Calculated properties

compound  functional  remark  harmonic Gibbs free energy of adsorption at 10 Pa and 200 °C [eV]  harmonic Gibbs free energy of adsorption at 10 Pa and 300 °C [eV]  harmonic Gibbs free energy of adsorption at 10 Pa and 400 °C [eV]
SiBr2Cl2 adsorbed on Si-terminated C54-TiSi2(111)  r2SCAN+rVV10//rev-vdW-DF2  the same calculation in rev-vdW-DF2 missed its lab check on binding energies  0.85  1.11  1.36